Calculated properties

strontium titanium osmium oxide (Sr2TiOsO6) in Fm-3m / SCAN+rVV10 / average volume per atom: 12.0 Å3/atom
intermetallic NbIrCoCu in F-43m / DFT (r2SCAN) / average volume per atom: 13.6 Å3/atom